Computed values

Experiment gives InN (P63mc) at ambient pressure an electron mobility of 3300 cm²/(V s). Experiment gives InN (wurtzite, P63mc) an electron mobility of 3200 cm²/(V s) (298 K, low doping). Experiment gives InN (wurtzite, P63mc) at ambient pressure an electron mobility of 3200 cm²/(V s) and a hole mobility of 30 cm²/(V s) (300 K). We ran PBEsol on HSE06 bands with spin–orbit coupling on w-indium nitride (P = 1.5 GPa) and found that its electron mobility at 300 K (mean over directions) is 4531 cm²/(V s), its electron mobility at 300 K (in the basal plane) is 4811 cm²/(V s), its electron mobility at 300 K (along c) is 3972 cm²/(V s), its hole mobility at 300 K (mean over directions) is 52.35 cm²/(V s), its hole mobility at 300 K (in the basal plane) is 58.05 cm²/(V s) and its hole mobility at 300 K (along c) is 40.96 cm²/(V s).
We ran LDA on ScNiSb (F-43m) (on the lattice of LuNiSb) and found that its largest spin moment on one atom is 0.000 μB.